First-principles data

GaAl5As6 (P2) was studied in HSE06, where its calculated largest E$_{g}$ near the Fermi energy equals 2.111 eV and its calculated HOMO-LUMO energy gap ΔE$_{HL}$ equals 2.111 eV.
ordered In$_{1.5}$Al$_{0.5}$O$_{3}$ (P-6m2, no. 187) was studied in CAM-B3LYP, where its calculated largest E$_{g}$ near the Fermi energy equals 5.860 eV and its calculated HOMO-LUMO energy gap ΔE$_{HL}$ equals 5.860 eV.
A neutral Cr vacancy (site 2 of 3) in TlCr5S8 (C2/m) (28-atom cell) was studied in HSE06 (remark: not the ground state; doubtful), where its calculated largest E$_{g}$ near the Fermi energy equals 0.788 eV and its calculated HOMO-LUMO energy gap ΔE$_{HL}$ equals 0.115 eV.
Within DD-RSH-CAM, CuAgBa$_{2}$Te$_{2}$F$_{2}$ (P-4m2, no. 115) is found to have a calculated largest E$_{g}$ near the Fermi energy of 3.122 eV and a calculated HOMO-LUMO energy gap ΔE$_{HL}$ of 3.122 eV.
Within DD-r2SCANH, a neutral Ge monovacancy in SrGeN$_{2}$ (P2$_{1}$/c, no. 14) (32-atom cell) is found to have a calculated largest E$_{g}$ near the Fermi energy of 2.200 eV, a calculated HOMO-LUMO energy gap ΔE$_{HL}$ of 2.200 eV, a total magnetization of the cell of 4 μB and a maximum atom-resolved spin moment of 0.681 μB.
Within SCAN+rVV10, MgZn6O7 (Imm2) is found to have a calculated largest E$_{g}$ near the Fermi energy of 1.299 eV and a calculated HOMO-LUMO energy gap ΔE$_{HL}$ of 1.299 eV.
Within HSE06, Pb on the Ge site in stannite ZnCu$_{2}$GeS$_{4}$ (1 in 4) is found to have a calculated largest E$_{g}$ near the Fermi energy of 0.759 eV and a calculated HOMO-LUMO energy gap ΔE$_{HL}$ of 0.759 eV. Experimentally, undoped ZnCu2GeS4 (stannite, I-42m) has a band gap of 2.25 eV (300 K, direct).
Within HSE06, a neutral N monovacancy (site 6 of 6) in HfGeSiN$_{4}$ (Cm, no. 8) (28-atom cell) is found to have a calculated largest E$_{g}$ near the Fermi energy of 0.369 eV and a calculated HOMO-LUMO energy gap ΔE$_{HL}$ of 0.000 eV.